{"compound": "pyrostilpnite silver thioantimonite", "method": "r²SCAN", "Bader volume averaged over Ag sites [Å3]": 19.8, "Bader volume averaged over Sb sites [Å3]": 24.1, "Bader volume averaged over S sites [Å3]": 24.0}
{"compound": "NiAs-type nickel bismuthide", "method": "r²SCAN", "Bader volume averaged over Ni sites [Å3]": 13.9, "Bader volume averaged over Bi sites [Å3]": 24.6}
{"compound": "YMgPd2As2", "space_group": "P63/mmc", "method": "r²SCAN", "Bader volume averaged over Y sites [Å3]": 15.4, "Bader volume averaged over Mg sites [Å3]": 5.7, "Bader volume averaged over Pd sites [Å3]": 21.8, "Bader volume averaged over As sites [Å3]": 22.4}
{"compound": "La2MgRh4Ga3", "space_group": "P-4m2", "method": "r²SCAN", "Bader volume averaged over La sites [Å3]": 21.6, "Bader volume averaged over Mg sites [Å3]": 6.3, "Bader volume averaged over Rh sites [Å3]": 23.6, "Bader volume averaged over Ga sites [Å3]": 15.8}
{"compound": "Cu6TaO8", "space_group": "F222", "method": "r²SCAN+U", "Bader volume averaged over Cu sites [Å3]": 14.0, "Bader volume averaged over Ta sites [Å3]": 8.9, "Bader volume averaged over O sites [Å3]": 11.6}
{"compound": "Hf3TiZn2", "space_group": "P4/mmm", "method": "r²SCAN", "Bader volume averaged over Hf sites [Å3]": 19.2, "Bader volume averaged over Ti sites [Å3]": 14.8, "Bader volume averaged over Zn sites [Å3]": 19.5}
{"compound": "Bi2ZnF8", "space_group": "C2/m", "method": "r²SCAN", "Bader volume averaged over Bi sites [Å3]": 16.6, "Bader volume averaged over Zn sites [Å3]": 8.5, "Bader volume averaged over F sites [Å3]": 14.6}
{"compound": "Ni12IrGe3", "space_group": "P4/mmm", "method": "r²SCAN", "Bader volume averaged over Ni sites [Å3]": 10.5, "Bader volume averaged over Ir sites [Å3]": 15.9, "Bader volume averaged over Ge sites [Å3]": 12.5}
{"compound": "Ca6Ag2P", "space_group": "P21/c", "method": "r²SCAN", "Bader volume averaged over Ca sites [Å3]": 20.9, "Bader volume averaged over Ag sites [Å3]": 62.9, "Bader volume averaged over P sites [Å3]": 40.0}
{"compound": "ScGe3", "space_group": "Cmcm", "method": "r²SCAN", "Bader volume averaged over Sc sites [Å3]": 11.3, "Bader volume averaged over Ge sites [Å3]": 20.8}
{"compound": "TiZn15", "space_group": "P-6m2", "method": "r²SCAN", "Bader volume averaged over Ti sites [Å3]": 11.2, "Bader volume averaged over Zn sites [Å3]": 14.6}
{"compound": "Cs2VS3", "space_group": "Cmcm", "method": "r²SCAN+rVV10", "Bader volume averaged over Cs sites [Å3]": 36.8, "Bader volume averaged over V sites [Å3]": 9.8, "Bader volume averaged over S sites [Å3]": 31.9}